First-principles data

crystal  space group  system  functional  DOS near EF (about ±0.2 eV) [states/eV per atom]
(10-10) Nb6CN2 surface  P-31m, trigonal  thickness t = 13.8 Å  HSE06  0.462